First-principles data

Crystal  Case  Functional  Remark  Result
Zn-substituted AlSb (F-43m, 3.12% Zn occupancy on the Al site, 5.4×10²⁰ cm⁻³)  periodic array of neutral dopants, at the undoped r2SCAN+rVV10 lattice  DFT-r2SCAN  the same calculation in HSE06 missed its lab check  Δm*$_{opt}$/m*$_{opt}$ due to SOC (undoped host, rigid bands, same p) 23 %
BP (F-43m) with Si on 3.12% of the B sites (1.3×10²¹ cm⁻³)  periodic array of neutral dopants, at the undoped r2SCAN lattice  DFT-r2SCAN  the same calculation in HSE06 missed its lab check  optical effective mass change with SOC relative to the value without SOC (undoped host, rigid bands, equal electron count) 0.0 %
Ca-substituted InSb (F-43m, 3.12% Ca occupancy on the In site, 4.5×10²⁰ cm⁻³)  periodic array of neutral dopants, at the undoped r2SCAN+rVV10 lattice  DFT-r2SCAN  the same calculation in HSE06 missed its lab check  Δm*$_{opt}$/m*$_{opt}$ due to SOC (undoped host, rigid bands, same p) 25 %